Calculated properties

compound  space group  case  functional  remark  result
Ga1 Gd1 Ir3 Y1  R3m  -  PBEsol+U  -  magnetic moment per atom 1.19 μ_B/atom
Ge1 S1 Sn1 Te1  R3m  (0001)-plane biaxial strain: +0.8%  MACE-MPA-0 (machine-learned potential)  -  atomic volume 27.6 Å^3/atom
In2BAlSb4  Pm  -  r2SCAN meta-GGA  -  formation energy from the elements 0.08 eV atom⁻¹
Rb2Au2SeS  Amm2  -  HSE06 hybrid DFT  -  calculated electronic band gap 2.80 eV
RhCo5  P4/mmm  -  SevenNet-l3i5 (machine-learned potential)  -  formation energy from the elements 0.00 eV atom⁻¹
Pd3Sn2S2  R-3m  -  DFT-LDA  -  atomic volume 18.4 Å^3/atom
Au2 Hg1 S2 Se2 Si1  Fmm2  -  DFT (PBEsol)  -  atomic volume 23.1 Å^3/atom
V2Ni  Fmmm  -  HSE06 hybrid DFT  -  atomic volume 12.0 Å^3/atom
Ba2 S2 Se2 V1  I4/mmm  -  DFT (PBEsol)  -  bulk modulus K 60 GPa
ordered Ge0.75Si0.25  Pmma  (010)-plane biaxial strain: +1.5%  r2SCAN meta-GGA  -  longest center-to-vertex distance in the Si coordination polyhedron 2.439 Å; strain perpendicular to the (010) plane -0.567 %
Ir1 Pd1 Pt2  P4/mmm  -  PET-OMat-S (machine-learned potential)  -  lowest zone-center optical phonon frequency (negative if imaginary) 84.10 cm^-1
Al3 As5 B1 Ga1  R3m  (0001)-plane biaxial strain: -0.75%  HSE06 hybrid DFT  -  lowest zone-center optical phonon frequency (negative if imaginary) 51.92 cm^-1
Ba1 Lu2 Se6 Sr1  Cm  -  MACE-MPA-0+D3(BJ) (machine-learned potential)  -  lowest zone-center optical phonon frequency (negative if imaginary) 43.59 cm^-1
Ba1 Ga1 Mg2 Zn1  I4mm  -  DFT (PBEsol)  -  DOS near EF (about ±0.2 eV) 0.622 states/eV per atom; GH 20.76 GPa; Young's modulus (Voigt–Reuss–Hill average) 52.85 GPa; elastic stiffness constant C11 76.54 GPa; elastic stiffness constant C12 12.05 GPa; elastic stiffness constant C13 30.47 GPa
In2AsPSe8  P1  -  r²SCAN+D3(BJ)  -  atomic volume 28.3 Å^3/atom
Ti2WAl3  Cmmm  -  HSE06 hybrid DFT  -  formation energy from the elements -0.31 eV atom⁻¹
Co1 Ga1 Ni2  P4/mmm  [001] axis strained uniaxially by -3%  MACE-MPA-0 (machine-learned potential)  -  lowest zone-center optical phonon frequency (negative if imaginary) 153.7 cm^-1
YSi2  P6/mmm  -  DFT (PBEsol)  -  formation energy from the elements -0.62 eV atom⁻¹
Mg2In2S2Se3  P-3m1  -  DD-RSH-CAM  -  calculated electronic band gap 2.05 eV
Au1 Pd1 Zn1  I4mm  (001)-plane biaxial strain: +1.5%  DFT-LDA  -  DOS near EF (about ±0.2 eV) 0.331 states/eV per atom; mean carrier speed at the Fermi energy 8.210 10⁵ m/s; strain-induced change in total energy 1.246 meV per atom; average of the two in-plane principal stresses (tension taken as positive) 1.044 GPa
As3 Ga2 In4 N3  Pmm2  -  revTPSS  -  calculated electronic band gap 0.00 eV
Ir1 K1 Te2  P-3m1  -  SevenNet-l3i5 (machine-learned potential)  -  GH 17.93 GPa; Young's modulus (Voigt–Reuss–Hill average) 47.23 GPa; elastic stiffness constant C11 75.70 GPa; elastic stiffness constant C12 31.87 GPa; elastic stiffness constant C13 27.06 GPa; elastic stiffness constant C33 65.60 GPa
elpasolite Cs2KScCl6  Fm-3m  -  RS-DDH  -  calculated min. direct gap 7.515 eV
As2 Cs1 Mg4 P1  P4/mmm  at 4.5 gigapascals  DFT-LDA  without LO-TO splitting  ω_max(Γ) 344 cm^-1